According to N12, Al₄CaSr₃O₁₀ (space group P1, triclinic) (remark: doubtful: it includes the strain energy of another functional's geometry) has a mixing enthalpy with respect to Ima2 Ca₂Al₂O₅ and Ima2 Sr₂Al₂O₅ of 3.348 meV/atom.